With mTASK, we obtain for SmSF (space group P4/nmm) (at 12 GPa) a magnetization M of 1.7 μB per atom.
With r2SCAN, we obtain for CrMnPt4Al2 (space group P4/mmm) (remark: not the ground state) a magnetization M of 1.1 μB per atom.
With r2SCAN, we obtain for FeCo2In (space group P4/mmm) a magnetization M of 1.3 μB per atom.
With rev-vdW-DF2, we obtain for TaW6Co (space group P4/mmm) (in the TaW6Mo lattice) a magnetization M of 0.2 μB per atom.
With PBEsol+SOC, we obtain for Mn2GeBr6 (space group P-31m) (ordered, space group P-31m, 67% unlike pairs) a magnetization M of 1.1 μB per atom.
Calculations on LuRh2Ni (space group P4/mmm) (in the LuPt2Ni lattice) with WC yield a magnetization M of 0.0 μB per atom.
With LDA (VWN), we obtain for Fe2TlTe3 (space group Cmcm) (↑↑ spin arrangement) a magnetization M of 0.5 μB per atom.
With PBEsol, we obtain for Mg2LaSmCu4 (space group P-6m2) (uniaxial strain ε = +0.5% along [0001]) a magnetization M of 0.8 μB per atom.